Calculated properties

rhombohedral GeSe in R3m, No. 160, at 2 GPa | revTPSS (remark: doubtful: it includes the strain energy of another functional's geometry) | H − HB1 1.160 meV atom⁻¹
OSm in F-43m, No. 216, at 12 GPa | PW91 (remark: doubtful: it includes the strain energy of another functional's geometry) | H − HB1 365.9 meV atom⁻¹